Calculations on a (100)-cut slab of YbRu2Si2 (thickness of about 8 Å, with substitution of the outermost Ru by Fe) with r2SCAN meta-GGA yield a workfunction of 4.0 eV.
Calculations on Zr2CoSi2(010) (space group C2/m) (5.8 Å slab) with r2SCAN meta-GGA yield a workfunction of 4.1 eV.